First-principles data

Task: estimate the HSE06 on r2SCAN geometries result for an O atom (bonded to 2 Ga and 1 Zn; 2.78 Å from the defect) at interstitial H (charge -1; as H on metal; nearest metals Zn at 1.7 Å, Zn at 1.8 Å, Ga at 3.3 Å, In at 3.5 Å and In at 3.6 Å) in low-density amorphous InGaZnO4 (5.24 g/cm³) (remark: such values missed their lab check; a learned potential made the glass; usually not the lowest form at this charge; includes a lasting rearrangement of the glass).
Answer: ¹⁷O C_Q 5.23 MHz

Q: What does r2SCAN give for an O atom (bonded to 2 In and 1 Ga; to 3 In and 1 Ga without the defect; 2.91 Å from the defect) at an O vacancy (charge +2; the missing O was bonded to 3 In; nearest metals In at 2.3 Å, In at 2.4 Å, In at 2.5 Å, In at 2.8 Å and Ga at 3.7 Å) in amorphous indium gallium oxide with an atomic In:Ga ratio of 3:1 (remark: such values missed their lab check; a learned potential made the glass)?
A: The ¹⁷O C_Q is 4.39 MHz and the electric field gradient asymmetry parameter is 0.23.